{"formula": "MgO (rock salt)", "case": "(001) film at 0% biaxial strain, space group Fm-3m, pseudocubic axes a ≤ b", "xc": "DFT (LDA)", "remark": "the same calculation in r2SCAN+rVV10 missed its lab check; r2SCAN+rVV10 missed a lab check of how strain shifts anatase's soft mode", "frequency of the soft mode polarized along a [cm-1]": 414, "frequency of the b-polarised soft phonon [cm-1]": 414, "soft-mode frequency (E ∥ c) [cm-1]": 414, "proportion of the ionic dielectric response along a arising from the soft phonon": 1, "fraction of the b-axis ionic permittivity due to the soft mode": 1, "fractional soft-mode contribution to ε_ion along c": 1}
{"formula": "CHOH(ads) → CH(ads) + OH(ads) on TaSi2(10-12) with Si termination", "xc": "harmonic transition-state theory on optB88-vdW//rev-vdW-DF2", "remark": "the same calculation in rev-vdW-DF2 missed its lab check on barriers", "log₁₀(k_−1/s⁻¹), reverse step, per site with θ = 1 for each reacting adsorbate, T = 300 °C": -6.4}
{"formula": "Si(100)-(2×1) with every dimer capped by one OH and one H, the OH groups aligned on one side of the row", "case": "N atom (bonded to 2 C and Ta; N-C 1.45 to 1.46 Å, N-Ta 1.98 Å) of intact adsorbed Ta(NMe2)5, at a coverage of 0.85/nm²", "xc": "PBEsol ΔSCF on r²SCAN+rVV10 geometries", "remark": "its lab check passed, but had no case like this", "N 1s core ionization energy (relative to the vacuum level of the surface with no adsorbate, calibrated using one experimental peak) [eV]": 402.80}
{"formula": "dipolar dissociation (DD) channel e⁻ + TeI2 → I⁻ + [TeI]⁺ + e⁻ (gas phase)", "xc": "ωB97M-V//ωB97X-D3(BJ)", "remark": "not checked against measurements", "thermochemical threshold at 0 K [eV]": 6.94}
{"formula": "gaseous GeCpCl3", "case": "name: trichloro(cyclopentadienyl)germane", "xc": "ωB97M-V//ωB97X-D3(BJ)", "Cl(3p) character of the attached electron's orbital at the anion's equilibrium geometry [%]": 41, "Ge(4s) character of the attached electron's orbital at the anion's equilibrium geometry [%]": 27, "Ge(4p) character of the attached electron's orbital at the anion's equilibrium geometry [%]": 18, "C(2p) character of the attached electron's orbital at the anion's equilibrium geometry [%]": 9, "rms radius of the added electron's orbital at the anion equilibrium geometry [Å]": 2.3}
{"formula": "Ir(CH2CHCH2)(CO)2 adsorbed on Ir(111)", "xc": "rev-vdW-DF2", "net charge of the adsorbed species by Bader analysis [e]": -0.06, "work function shift on adsorption at 1 adsorbate per 1.03 nm² [eV]": -0.78, "highest harmonic wavenumber of the adsorbate [cm-1]": 3108}
{"formula": "pristine GaP(110)", "case": "surface Ga atom (bonded to 3 P; 0.6 Å below the surface's top heavy atom; one of 6 alike)", "xc": "HSE06 ΔSCF on r²SCAN+rVV10 geometries", "remark": "its calibration, in a metal, may not carry over", "Ga 2p3/2 BE (vs. E_vac, one-point calibration to experiment) [eV]": 1122.39}
{"formula": "hydroxylated monoclinic HfO2(-111) with terminal and bridging OH densities of 2.3 and 2.3 nm⁻² respectively", "case": "band of the Hf-O stretch of OH bonded to Hf (one mode per cell) at the reacting site before the step O-H* + MoO2Cl2 → O-MoO2Cl* + HCl, in-plane cell area of 1.3 nm²", "xc": "DFT-PBEsol", "remark": "not checked against measurements; less sure, as it couples to atoms that were held", "infrared intensity per cell for polarization perpendicular to the surface [km/mol]": 22}
{"formula": "shorted capacitor of wurtzite Al0.67Sc0.33N (0001) on Ti-ended TiN(111) and under Al(111)", "case": "8 cation planes thick, ordered alloy with zigzag chains of the rarer cation, rock-salt TiN and fcc Al strained to fit the film, abrupt single-domain model, polarized toward the top interface", "xc": "r²SCAN+rVV10", "remark": "not checked against measurements; the bottom electrode is strained by up to 5.6%", "mid-film out-of-plane polarization as a fraction of the bulk value [%]": 102}
{"formula": "benzaldehyde adsorbed on hydroxylated anatase TiO2(001), with 4.7 terminal OH per nm²", "case": "adsorbed without dissociation, 0.78/nm²", "xc": "ωB97M-V//r²SCAN+rVV10", "remark": "not checked against measurements; the real surface's reconstruction is left out", "E_ads (negative for stable adsorption) [eV]": -0.94}
{"formula": "gas-phase reaction TaI5 + HF → TaFI4 + HI", "xc": "PBE0-D3(BJ)", "remark": "not checked against measurements; the barrier from the reactants' complex may be much higher", "single-step enthalpy of the transition state relative to separated reactants at 298 K [kJ mol⁻¹]": 6.6, "ΔS‡ (298 K, 1 bar), one step, relative to separated reactants [J/(mol K)]": -139}
{"formula": "gaseous SiOBr", "case": "name: bromooxosilicon", "xc": "CCSD(T)//ωB97X-D3(BJ)", "remark": "not checked against measurements", "first vertical ionization energy [eV]": 9.80, "VEA [eV]": 2.71, "adiabatic electron affinity Eea [eV]": 3.29, "vertical detachment energy (VDE) of the anion [eV]": 3.75}
{"formula": "non-crystalline HfO2 confined between the (001) faces of two TiN electrodes", "case": "Ti atom (bonded to 5 N at 2.07 to 2.16 Å and 1 O at 2.11 Å; in the electrode's outer plane) in a stack", "xc": "LAK ΔSCF on r²SCAN geometries", "remark": "atoms' shifts narrowly missed their lab check; one small model of the interface; the stack has a lower, rebuilt form", "Ti 2p3/2 core-electron binding energy (CEBE) from the Fermi level, with one-line calibration to experiment [eV]": 455.38, "Ti 2p core-level shift relative to the mean binding energy inside the electrode [eV]": 0.33}
{"formula": "otherwise bare Ge(001)-(2×1) strained −3.0% in plane", "case": "reaction BH2* → BH* + H* (decomposition of an adsorbed fragment; the group's H moves to a surface Ge atom that is two bonds from its site, and its B atom bonds to a surface Ge atom that is bonded to its site) at the two atoms of one dimer (Ge-BH2 and Ge-H), A = 2.41 nm² per surface cell", "xc": "r²SCAN+rVV10", "remark": "the surface rearranged as it relaxed", "length of the newly formed H-Ge bond in the product [Å]": 1.54, "length of the newly formed B-Ge bond in the product [Å]": 2.04}
{"formula": "CH2 + I⁻ channel of DEA to gaseous CH2I", "xc": "PBE0-D3(BJ)//ωB97X-D3(BJ)", "remark": "not checked against measurements", "thermochemical threshold at 0 K [eV]": -0.11}
{"formula": "CoSi2", "sg": "Fm-3m", "case": "unsupported 1.84-nm-thick nanosheet with (111) faces, made, 18-atomic-layer slab, Si-terminated on both sides, unrelaxed spacing of 0.77 Å to the subsurface Co layer, ordered H adlayer of 8.2 atoms/nm² on the top surface", "xc": "DFT-r2SCAN", "H height above the topmost atom of the film [Å]": 0.95, "minimum distance between adsorbed H and its nearest Co neighbor [Å]": 1.58, "minimum distance between adsorbed H and its nearest Si neighbor [Å]": 1.72}
{"formula": "a-SiO2 with a Si-CH3 coverage of 4.1 nm⁻²", "case": "reaction MoCl5 → MoCl4(CH3)* + Cl* (in which the surface's Si-C bond parts, with what it took from the surface in brackets), A = 1.45 nm², P = 10 Pa", "xc": "transition-state theory on r²SCAN+rVV10", "remark": "this method missed its lab check on sticking probabilities; may include the release of crowding strain; one patch of a glass that a learned potential made; the slab may have a lower form", "Arrhenius activation energy for reaction from the adsorbed state (250 °C) [eV]": 2.13, "log10 of the forward prefactor in s⁻¹ at 250 °C, with the adsorbed state as the initial state": 11.4, "log10[k(250 °C)/s⁻¹] for the adsorbed precursor state reacting": -9.1, "base-10 logarithm of the reverse rate coefficient in s⁻¹ at 250 °C": -8.9, "log10 of the reactive sticking coefficient at 250 °C": -21.9}
{"formula": "InGaZnO4", "sg": "P2/m", "case": "Al-F pair (Al_Ga–F_i), Ga and Zn ordered in rows, charge +2, spin 3/2, about C1 symmetry, nucleus: O with 1 Ga at 1.85 Å and 1 Al at 1.96 Å, with the most spin", "xc": "DFT-HSE06", "isotropic ¹⁷O HFCC [MHz]": -16.6, "A_dip(¹⁷O) (A∥ = A_iso + 2A_dip) [MHz]": -37.9, "nuclear quadrupole coupling constant of ¹⁷O [MHz]": -12.0, "asymmetry parameter η": 0.35, "net unpaired spin inside the atomic Voronoi polyhedron [electrons]": 0.734, "Ns↑ − Ns↓ in the atom's PAW sphere [electrons]": 0.011}
{"formula": "hydroxylated α-Al2O3(0001), with 15.3 bridging OH per nm²", "case": "band of the Al-O stretch of OH bonded to two Al (mixed with the motion of the slab's own bonds; one mode per cell) at the reacting site before the step O-HfCl3* + H2O → O-HfCl2(OH)* + HCl (earlier: HfCl4 binds at O-H and loses Cl as HCl), 1.4 nm² cell", "xc": "r²SCAN+rVV10", "remark": "such values missed their lab check in r2SCAN+rVV10; less sure, as it couples to atoms that were held", "wave number (harmonic) [cm-1]": 701, "ν̃_harm with H replaced by ²H [cm-1]": 665}
{"formula": "cyclo[CH2CH2CH2CH2CH2] adsorbed on N-terminated ε-TaN(10-11)", "xc": "optB88-vdW//rev-vdW-DF2", "remark": "the same calculation in rev-vdW-DF2 missed its lab check", "adsorption energy (negative values indicate binding) [eV]": -0.86, "reaction energy of formation from gaseous CH4 and gaseous H2 [eV]": 2.62}
{"formula": "gaseous SbCl2(NMe2)", "case": "name: dichloro(dimethylamido)antimony", "xc": "ωB97M-V//ωB97X-D3(BJ)", "remark": "not checked against measurements", "first vertical ionization energy [eV]": 8.81, "IE_ad [eV]": 8.13, "adiabatic electron affinity Eea [eV]": 1.47, "vertical detachment energy (VDE) of the anion [eV]": 3.05}
{"formula": "zinc-blende AlAs", "sg": "F-43m", "case": "Si on Al's site, charge +1, no free-carrier scattering, 1e20 defects/cm³", "xc": "r²SCAN + T-matrix and Boltzmann transport", "remark": "this method missed its lab check on dopants that give free carriers", "mean phonon-defect scattering rate at 0.5 THz (mass perturbation only) [ns⁻¹]": 3.4e-06, "mean phonon-defect scattering rate at 1 THz (mass perturbation only) [ns⁻¹]": 6e-05, "mean phonon-defect scattering rate at 1.5 THz (mass perturbation only) [ns⁻¹]": 0.00037, "mean phonon-defect scattering rate at 2 THz (mass perturbation only) [ns⁻¹]": 0.0017, "mean phonon-defect scattering rate at 3 THz (mass perturbation only) [ns⁻¹]": 0.018, "mean phonon-defect scattering rate at 4 THz (mass perturbation only) [ns⁻¹]": 0.017}
{"formula": "gaseous GeH(NH2)", "case": "name: amidohydridogermanium", "xc": "binary-encounter-Bethe (BEB) theory on Hartree-Fock orbitals with an ωB97M-V threshold", "remark": "not checked against measurements", "ionization rate constant Kiz for Maxwellian electrons at Te = 2 eV [m³/s]": 3.8e-16, "ionization rate constant Kiz for Maxwellian electrons at Te = 3 eV [m³/s]": 2.5e-15, "ionization rate constant Kiz for Maxwellian electrons at Te = 5 eV [m³/s]": 1.3e-14, "ionization rate constant Kiz for Maxwellian electrons at Te = 10 eV [m³/s]": 5.8e-14}
{"formula": "P at the coincidence interface of Ru(0001) with O-terminated α-quartz SiO2(0001)", "case": "one solute atom per 0.82 nm², matched at 13:4 surface cells, rotated by 13.9°, SiO2 strained by -0.9% and -0.9%", "xc": "RPBE", "remark": "not checked against measurements; an idealized interface, with no sites tried inside the SiO2", "segregation energy at the preferred site with respect to the substitutional position in bulk Ru (negative = exothermic) [eV]": -1.85}
{"formula": "Ag-for-Ru substitution at the Σ5 (310)[001] symmetric tilt grain boundary in RuAl of CsCl type", "case": "1 solute atom per 0.84 nm²", "xc": "RPBE", "remark": "not checked against measurements", "segregation energy at the most stable site, relative to a substitutional site in bulk RuAl (negative = favorable segregation) [eV]": -0.12}
{"formula": "amorphous 1:3:2 indium-gallium-zinc oxide", "case": "O atom (bonded to 1 Ga and 2 Zn; 2.99 Å from the defect) at an O vacancy holding one H (charge +1; as H on metal; the missing O was bonded to 2 Ga and 1 Zn; nearest metals Ga at 1.9 Å, Zn at 1.9 Å, Ga at 2.4 Å, Ga at 3.7 Å and Zn at 3.9 Å)", "xc": "HSE06 on r²SCAN geometries", "remark": "such values missed their lab check; a learned potential made the glass; the sign means little, as η is near 1", "C_Q(¹⁷O) [MHz]": 4.15}
{"formula": "wurtzite Al0.83Sc0.17N with La on 2.08% of the cation sites", "case": "stress-free, one quasi-random Al39Sc8LaN48 cell, single domain", "xc": "r²SCAN+rVV10", "remark": "this method missed its lab check", "piezoelectric coefficient d33 [pm/V]": 10.7, "piezoelectric coefficient d31 [pm/V]": -4.1, "piezoelectric coefficient d15 [pm/V]": -3.6, "film piezoelectric modulus d33,f under substrate clamping, along c [pm/V]": 6.99}
{"formula": "bare Cu(111) slab", "case": "Si atom (in Cl5Si2; bonded to 3 Cl and Si) of reacted Si2Cl6 (split into Cl5Si2 (on Cu) and Cl (on Cu)), at a coverage of 1.14/nm²", "xc": "PBEsol ΔSCF on r²SCAN+rVV10 geometries", "remark": "its lab check passed, but had no case like this; other products may be lower", "Si 2p3/2 core-level binding energy (CLBE, Fermi-level reference, aligned to one measured peak) [eV]": 101.95}
{"formula": "t-phase HfO2 (P42/nmc) with 12.5% Cr (cation-site basis) and 3.12% compensating O vacancies (O-site basis)", "case": "fully relaxed Hf28Cr4O62 supercell, one special quasi-random structure", "xc": "DFT (LDA)", "remark": "not checked against measurements; the tetragonal cell is distorted, and is tetragonal only on average", "shortest lattice parameter of the pseudocubic cell [Å]": 4.976, "intermediate pseudocubic lattice parameter [Å]": 5.016, "maximum pseudocubic lattice parameter [Å]": 5.057}
{"formula": "InP", "sg": "F-43m", "case": "1/2[1-10](111) slip, shuffle set, p = 2×10²⁰ cm⁻³", "xc": "LDA on r²SCAN geometries", "remark": "not checked against measurements", "γus (normal relaxation only) [mJ/m²]": 931}
{"formula": "wurtzite AlN", "sg": "P63mc", "case": "Na dopant on an Al site, charge-state-specific ground-state geometry", "xc": "DFT-r2SCAN", "remark": "not checked against measurements", "P_min (q = 0), lowest principal value of the elastic dipole tensor Pij (P > 0 for expansion) [eV]": 11.8, "intermediate principal elastic dipole component, charge 0 (sign convention: positive = expansive) [eV]": 12.5, "largest principal value of the elastic dipole tensor in charge state 0 (positive for lattice expansion) [eV]": 12.9}
{"formula": "the reaction Ru(acac)2* + H* → Ru(acac)* + Hacac* on Ru(10-15)", "case": "Hacac: acetylacetone (enol), acac: acetylacetonate", "xc": "harmonic transition-state theory on rev-vdW-DF2", "remark": "this method missed its lab check on barriers; close to its periodic image, so may depend on the cell's size", "200 °C forward rate constant per site at unit coverages, log10(k/s⁻¹)": -0.1, "300 °C forward rate constant per site at unit coverages, log10(k/s⁻¹)": 2.4, "400 °C forward rate constant per site at unit coverages, log10(k/s⁻¹)": 4.2, "log₁₀(k_−1/s⁻¹), reverse step, per site with θ = 1 for each reacting adsorbate, T = 300 °C": 4.0}